formula & space group & case & theory & remark & result & measured \\
\hline
2H-WSe2 & P63/mmc & Zr on W's site & r2SCAN+rVV10 with HSE06 band edges & less sure for a partly filled d or f shell; a lower state may be missing & (0/1-) thermodynamic transition level above the valence band edge 0.33 eV; (0/1-) thermodynamic transition level below the conduction band edge 1.18 eV & - \\
zinc-blende GaAs & F-43m & Ni on Ga's site, net spin 2 μB at charge -1 and 1 μB at charge -2 & r2SCAN & one charge would lose its carrier to a band; this method missed its lab check & (1-/2-) thermodynamic transition level above the valence band edge 1.07 eV; (1-/2-) thermodynamic transition level below the conduction band edge -0.11 eV & GaAs (F-43m): defect level above the valence band 0.2 eV (for Ni, acceptor, Ni2+/Ni3+ level, Ga site, Hall effect and photoionization), defect level below the conduction band 0.4 eV (for Ni, 0 K, second acceptor level, substitutional, DLTS) \\
Ru_W-V_S defect pair in a free-standing 2H-WS2 monolayer & - & - & rev-vdW-DF2 & such values missed their lab check & (1+/0) thermodynamic transition level above the valence band edge 0.10 eV; (1+/0) thermodynamic transition level below the conduction band edge 1.76 eV; vacuum-referenced (+1/0) charge transition level -5.83 eV; (0/1-) thermodynamic transition level above the valence band edge 1.71 eV; (0/1-) thermodynamic transition level below the conduction band edge 0.15 eV; vacuum-referenced (0/-1) charge transition level -4.22 eV & - \\
ordered Hf0.5Zr0.5O2 & Cmmm & arsenic at an interstitial site & r2SCAN with HSE06 band edges & a lower state may be missing; a charge may not be stable; the host's gap may be too narrow; the carriers probably lie mostly on the host's atoms & (3-/4-) thermodynamic transition level above the valence band edge 4.71 eV; (3-/4-) thermodynamic transition level below the conduction band edge 0.59 eV & - \\
single interstitial Ir atom in a-HfO2 & - & mean over cells' lowest sites & DD-PBE0 on r2SCAN geometries & not checked against measurements; a learned potential made the glass & (3+/1+) thermodynamic transition level above the valence band edge 2.68 eV; (1+/1-) thermodynamic transition level above the valence band edge 3.95 eV & - \\
rutile GeO2 & P42/mnm & complex formed by a fluorine substitutional on oxygen and a nitrogen substitutional on oxygen, in its lowest form at each charge & r2SCAN & not checked against measurements & (1+/0) thermodynamic transition level above the valence band edge 0.87 eV; pressure coefficient of ε(+1/0) − E_V 0 meV/GPa; pressure coefficient of E_C − ε(+1/0) 52 meV/GPa & - \\
zinc-blende AlP & - & titanium at an interstitial site & r2SCAN with HSE06 band edges & a lower state may be missing; less sure for a partly filled d or f shell; an unsure finite-size correction; a charge may not be stable & (3+/2+) thermodynamic transition level above the valence band edge 0.32 eV; (3+/2+) thermodynamic transition level below the conduction band edge 1.97 eV & - \\
diamond cubic Si & Fd-3m & Te on Si's site, net spin 1 μB at charge +1 and 0 μB at charge 0 & HSE06 & - & (1+/0) thermodynamic transition level above the valence band edge 1.01 eV; (1+/0) thermodynamic transition level below the conduction band edge 0.13 eV & Si (Fd-3m): defect level below the conduction band 202 meV (for Te, donor, thermal ionisation energy), defect level below the conduction band 198.8 meV (for Te, donor, optical ionisation energy) \\
HfO2 (hafnium oxide) & P42/nmc & boron substitutional on hafnium & r2SCAN with HSE06 band edges & the host's gap may be too narrow; the carriers probably lie mostly on the host's atoms; this method missed its lab check & (3+/2+) thermodynamic transition level above the valence band edge 1.24 eV; (3+/2+) thermodynamic transition level below the conduction band edge 5.13 eV & - \\
zinc-blende GaP & F-43m & interstitial C & G0W0 from r2SCAN + r2SCAN relaxation energies & a lower state may be missing; a charge may not be stable; not converged with the cell's size; not checked against measurements & (1-/2-) thermodynamic transition level above the valence band edge 2.31 eV & - \\
V_MoV_Te vacancy complex on adjacent sites in freestanding monolayer 2H-MoTe2 & - & - & rev-vdW-DF2 & such values missed their lab check & (1+/0) thermodynamic transition level above the valence band edge -0.02 eV; (1+/0) thermodynamic transition level below the conduction band edge 1.13 eV; vacuum-referenced (+1/0) charge transition level -5.10 eV; (0/1-) thermodynamic transition level above the valence band edge 0.60 eV; (0/1-) thermodynamic transition level below the conduction band edge 0.51 eV; vacuum-referenced (0/-1) charge transition level -4.48 eV & - \\
wurtzite BeO & - & titanium substitutional on beryllium & DD-RSH-CAM & less sure for a partly filled d or f shell; the host's gap may be too wide; this method missed its lab check & (2+/1+) thermodynamic transition level above the valence band edge 4.29 eV; (2+/1+) thermodynamic transition level below the conduction band edge 7.39 eV; (1+/0) thermodynamic transition level above the valence band edge 6.69 eV; (1+/0) thermodynamic transition level below the conduction band edge 4.99 eV; (0/1-) thermodynamic transition level above the valence band edge 9.92 eV; (0/1-) thermodynamic transition level below the conduction band edge 1.75 eV & - \\